TiWO5 (Pmc2_1) was studied in PBE+U (remark: doubtful), where its hole mass (harmonic mean over directions) equals 6.512 m_e.
BiAl3O6 (Cm) was studied in PBE (remark: doubtful), where its hole mass (harmonic mean over directions) equals 3.269 m_e.
SrCaC2O6 (Pmc21) (+2.25% biaxial strain in the (001) plane, other dimensions held) was studied in LDA (remark: doubtful), where its hole mass (harmonic mean over directions) equals 3.876 m_e.
SnWO5 (I4mm) was studied in PBEsol (remark: doubtful), where its hole mass (harmonic mean over directions) equals 1.506 m_e.